First-principles data

We ran r²SCAN+rVV10 on face-centered cubic Ag(111)/hexagonal MoS2(0001), coincidence cell 2 (remark: this method failed a lab check: work of separation) and found that its work of separation is 0.753 J/m^2. We ran r²SCAN+rVV10 on rhombohedral GaF3(10-14)/cubic GaAs(110) and found that its work of separation is 0.772 J/m^2, its minimum atom–atom distance between film and substrate is 2.00 Å and its interface dipole potential is 2.11 eV. When the 4H-SiC–a-Ti0.8Mg0.2O1.8 interface is calculated with r²SCAN with hybrid band edges (remark: a learned potential made the glass; this method failed a lab check: barrier for electrons), the electron tunneling barrier is -0.355 eV. Experimentally, Mo on CdTe has a Schottky barrier for holes of 0.51 eV (film, back contact of CdTe solar cell, highest value found, J-V-T). We ran r²SCAN with HSE06 band edges on Mo on CdTe(110) (remark: this method failed a lab check: a barrier's change between two contacts on one III–V crystal; this method failed a lab check: a barrier's change between two nitrides or other such compounds on Si or Ge) and found that its Schottky barrier Φn is -0.0105 eV and its Schottky barrier Φp is 1.25 eV.